Simulation summary

r²SCAN run on low-density a-InGaZnO4 model with ρ = 4.75 g·cm⁻³, Ga atom (bonded to 4 O; 3.52 Å from the defect) at interstitial H (charge -1; as H on metal; nearest metals In at 1.7 Å, Ga at 2.8 Å, Ga at 3.5 Å and Zn at 3.7 Å) (remark: such values missed their lab check; a learned potential made the glass; usually not the lowest form at this charge) finished: quadrupole coupling C_Q of ⁷¹Ga = -21.1 MHz, field-gradient asymmetry η = 0.58